DFT (PBEsol) run on CoNi in R-3m finished: density of states within about 0.4 eV of the Fermi level = 1.205 states/eV per atom, spin polarisation near the Fermi level = -59.15 %, largest spin moment on one atom = 1.639 μB [measured: CoNi (Fm-3m): ordered moment 1.8 μB (for Co, neutron diffraction)]
DFT-LDA run on Zr8N7 in C2/m, O substituting for N (site 4 of 4), 1 in 14 finished: density of states within about 0.4 eV of the Fermi level = 0.367 states/eV per atom
optPBE-vdW run on MgRhPtAl in F-43m, Fe replacing Rh, substituted fraction x = 1/8 (remark: doubtful) finished: density of states within about 0.4 eV of the Fermi level = 0.397 states/eV per atom
BEEF-vdW run on WIr in Cmmm finished: density of states within about 0.4 eV of the Fermi level = 0.750 states/eV per atom
hybrid DFT (HSE06) run on La2TiRh4Si3 in C222, Ga replacing Si (5-fold site), substituted fraction x = 1/9 finished: density of states within about 0.4 eV of the Fermi level = 0.475 states/eV per atom
DFT (PBEsol) run on Hf3InP in Cmcm finished: density of states within about 0.4 eV of the Fermi level = 0.645 states/eV per atom
DFT (r2SCAN) run on AgTeCl6 in Fm-3m finished: density of states within about 0.4 eV of the Fermi level = 0.141 states/eV per atom
hybrid DFT (HSE06) run on SbTe5 in P2/m, Sn substituting for Sb, 1 in 4 finished: density of states within about 0.4 eV of the Fermi level = 0.350 states/eV per atom
MS-B86bl run on Zr3AlCN in P-3m1 finished: density of states within about 0.4 eV of the Fermi level = 0.371 states/eV per atom
DFT (r2SCAN) run on Nb4N5 in I4/m, P replacing N (4-fold site), dopant: P, 5% finished: density of states within about 0.4 eV of the Fermi level = 0.264 states/eV per atom
DFT (PBEsol) run on Hf3TiVN5 in R3m, neutral Ti-on-Hf antisite (site 3 of 3), 40-atom cell (remark: doubtful: the cells may differ in a second way, such as a distortion that only some of them made, so their differences needn't come from the stated change) finished: density of states within about 0.4 eV of the Fermi level = 0.421 states/eV per atom
DFT (r2SCAN) run on L12 CrPt3 in Pm-3m, As substituting for Cr, 1 in 8 finished: density of states within about 0.4 eV of the Fermi level = 1.066 states/eV per atom, spin polarisation near the Fermi level = 48.02 %, net spin moment of the cell = 22.88 μB, largest spin moment on one atom = 3.241 μB
DFT (PBEsol) run on Mo3WCr2Pd2N2 in Fmmm finished: density of states within about 0.4 eV of the Fermi level = 0.963 states/eV per atom, spin polarisation near the Fermi level = 0.27 %, largest spin moment on one atom = 0.401 μB, energy of mixing from Mo2CrPdN and W2CrPdN in the P4/mmm structure = -3.240 meV/atom
r2SCAN+SOC run on Ta2Se, neutral Ta vacancy (14-fold site) in a sheet, 54 atoms/cell finished: density of states within about 0.4 eV of the Fermi level = 0.521 states/eV per atom
DFT-LDA run on WPt2Ni2 in C2/m finished: density of states within about 0.4 eV of the Fermi level = 0.899 states/eV per atom
DFT (r2SCAN) run on BaAu2Ga2 in I4/mmm, neutral H interstitial defect, 25 atoms/cell finished: density of states within about 0.4 eV of the Fermi level = 0.457 states/eV per atom